First-principles data

Compound  Symmetry  Functional  min. optical phonon freq. at Γ (imag. as negative) [1/cm]
NbV2C2 (niobium vanadium carbide)  R-3m  SevenNet-0 (machine-learned potential)  153.0
Ag4TeSe5  I4/m  PET-OMat-S (machine-learned potential)  51.36